DFT results

crystal & system & functional & remark & l = 0 component of the spin population in the atom's PAW augmentation sphere [electrons] & atomic p spin population (PAW sphere) [electrons] & spin-up minus spin-down d occupation in the atom's PAW sphere [electrons] \\
\hline
a-InGaZnO$_4$ cooled at a rate of 270 × 10¹² K/s & Zn atom (neighbours O at 1.88, 1.90 and 1.95 Å; nearest metal Zn at 3.07 Å; 2.02 Å from the defect) at an O vacancy (charge +1; the missing O was bonded to 1 Ga and 2 Zn; nearest metals Ga at 1.6 Å, Zn at 2.0 Å, Zn at 2.4 Å, Ga at 2.7 Å and Ga at 2.7 Å) & LAK on r2SCAN geometries & a learned potential made the glass; this form is never the stable one in HSE06 & 0.000 & 0.011 & 0.014 \\